Calculated properties

Formula; Space group; Functional; Shear elastic modulus [GPa]; E [GPa]
Mo2Mn3Si; P63/mmc; DFT-r2SCAN; 123; 303